Calculations on YScInGa in F-43m, no. 216 with r²SCAN yield a formation enthalpy of -0.55 eV/atom.
Calculations on ErSnGe in Cmcm, no. 63 with r²SCAN yield a λ_dip (reflectance) of 470 nm and a reflectivity at the bottom of the spectral dip of 49 %.
Calculations on Ba₂ZnSbO₆ in R-3m, no. 166 with r²SCAN yield an electron effective mass m* of 7.10 m₀.
Calculations on Rb₃PaU₂S₆ in C2/m, no. 12 with r2SCAN+rVV10 yield a U 5f orbital occupancy per atom of 3.0, a DOS-weighted average of E − E_F over occupied U 5f states of -1.02 eV, a S 3p orbital occupancy per atom of 4.7 and a DOS-weighted average of E − E_F over occupied S 3p states of -4.22 eV.